When Rh4MgSc5 (P4/mmm) is calculated with r²SCAN, the CIE 1976 lightness is 73, the a* value is 4, the b* is 14 and the chroma in the CIE L*a*b* colour space is 15.
We ran r²SCAN on CoLiS2 (P-3m1) and found that its energy spacing of the two uppermost valence bands is 0.12 eV.
When the 193Ir Mössbauer spectrum of MgIrIn4 (I4/mcm) is calculated with r²SCAN, the δ(Ir) relative to metallic Ir is -0.63 mm/s.
We ran r²SCAN on In3Au5 (Cmcm) and found that its ε_2 at 3 eV excluding the intraband (Drude) term is 6.0 and its ε_2 at 5 eV excluding the intraband (Drude) term is 4.2.
We ran r²SCAN on BeCs2O2 (C2/m) and found that its main component V_zz of the EFG tensor at Be is 1.17 ×10²¹ V/m², its Be quadrupolar asymmetry parameter η_Q is 0.48, its magnitude of e²qQ/h at the Be site is 1.50 MHz and its highest ν_NQR(Be) is 0.778 MHz.
When GePS (Pnna) is calculated with r2SCAN+rVV10, the occupied S 3p band center relative to the valence band maximum is -2.67 eV.
When Ta6Mo5Pd (Immm) is calculated with r²SCAN, the ε_2 at 3 eV excluding the intraband (Drude) term is 18 and the ε_2 at 5 eV excluding the intraband (Drude) term is 15.
When PaCuNaS3 (Cmcm) is calculated with r²SCAN, the electron effective mass for density of states calculations is 7.9 mₑ, the CB effective density of states at 300 K is 5.5e+20 per cm³, the ΔE to next CB (same spin) is 0.00 eV, the effective mass (holes) is 43 mₑ, the m_h* (DOS) is 23 mₑ and the valence-band effective DOS at 300 K is 2.8e+21 per cm³.
We ran r2SCAN+rVV10 on Cs2SnTe3 (P-1) and found that its main component V_zz of the EFG tensor at Sn is -11.0 ×10²¹ V/m² and its Sn quadrupolar asymmetry parameter η_Q is 0.92.
When BiCa2KCl8 (P2/m) is calculated with r2SCAN+rVV10, the calculated direct band gap with SOC is 3.14 eV.
When Mn2MoGe (I4/mmm) is calculated with r²SCAN (remark: elastically unstable), the ρ is 8.11 g/cm³.
We ran r²SCAN on YNiSiC (P4/nmm) and found that its main component V_zz of the EFG tensor at Y is 5.27 ×10²¹ V/m², its Y quadrupolar asymmetry parameter η_Q is 0.00, its main component V_zz of the EFG tensor at Ni is -0.45 ×10²¹ V/m², its Ni quadrupolar asymmetry parameter η_Q is 0.00, its magnitude of e²qQ/h at the Ni site is 1.75 MHz and its highest ν_NQR(Ni) is 0.874 MHz.